First-principles data

SrHfO3 [Cmcm] (-1% uniaxial strain along [100]) was studied in r2SCAN, where its directionally averaged hole effective mass (harmonic mean) equals 2.389 mₑ, its strain energy Es equals 0.615 meV per atom and its applied uniaxial stress (σ > 0 for tension) equals -0.801 GPa. Within PBEsol, NbWMo2Si2Ge6 [Imm2] is found to have a cell volume per atom of 14.7 Å³ per atom. Within r2SCAN, Ge₃Hf₃O₁₈Y₄ [Cm] is found to have a ΔEf of -3.15 eV per atom. CaMgNiGa2 [P4/mmm] (at 6 GPa) was studied in r2SCAN, where its N(E) within ~0.2 eV of EF equals 0.428 states/eV per atom. Within r2SCAN, RuTa₆V [I4/mmm] is found to have a cell volume per atom of 16.9 Å³ per atom. CrMo₂N₂Si [P4mm] was studied in BEEF-vdW, where its ΔEf equals -0.15 eV per atom. Within PET-MAD-S 1.6 (machine-learned potential), zincblende aluminum nitride ([110]–[001] shear strain: +1.5%) is found to have a strain energy Es of 1.470 meV per atom and a shear stress component of 2.948 GPa. As₄In₅Sb [I4/mmm] was studied in PBEsol, where its ΔEf equals -0.03 eV per atom.